PET-OMAD-S (machine-learned potential) gives Zr4W4Al3Ga (Amm2) a minimum optical phonon frequency ω_min at the Γ point (imaginary modes negative) of -59.53 cm⁻¹. DFT-r2SCAN predicts that WNi6Zn (P4/mmm, #123) (+2% biaxial strain in the (001) plane, other dimensions held) has a theoretical band gap of 0.00 eV. r²SCAN+rVV10 predicts that HfSnS2Se2 (Cm, #8) (remark: doubtful: it includes the strain energy of another functional's geometry) has a formation enthalpy of -1.06 eV per atom. HSE12s gives In8SnPb (C2/m) (-2.4% biaxial strain in the (010) plane, other dimensions held) an electronic density of states near the Fermi level (within about 0.2 eV) of 0.395 states/eV per atom, a ΔE vs. the undeformed cell of 9.395 meV per atom and a ⟨σ∥⟩ (tension positive) of -2.426 GPa. HSE06+D3 gives ε-InSe (+1% uniaxial strain along [11-20]) a minimum optical phonon frequency ω_min at the Γ point (imaginary modes negative) of 12.78 cm⁻¹. PET-MAD-S 1.6 (machine-learned potential) gives BaMg2CdGa (I4mm, #107) an atomic volume of 27.6 Å³/atom. HSE03 gives Sc3Co2Ga (P4/mmm, #123) an electronic density of states near the Fermi level (within about 0.2 eV) of 0.374 states/eV per atom and a largest atomic spin magnetic moment of 1.656 μB. DFT-r2SCAN gives ScCo3Al4 (Im-3m, #229) a density of 5.148 g cm⁻³, an average nearest-neighbour interatomic distance of 2.585 angstrom, an a-axis length of 5.969 angstrom, an average distance from Sc to its 8 nearest neighbors of 2.585 angstrom and an average distance from Co to its 8 nearest neighbors of 2.585 angstrom.